Simulation summary

At the r²SCAN with the gap of HSE06, with independent particles level, Sr3Nb2O8 [No. 166] shows a highest principal long-wave refractive index of 1.91 and an energy of the single oscillator that stands for its dispersion of 9.9 eV.
According to r²SCAN with the gap of HSE06, with independent particles, tetragonal double perovskite Sr2GaSbO6 has a highest principal long-wave refractive index of 1.93 and an energy of the single oscillator that stands for its dispersion of 9.7 eV.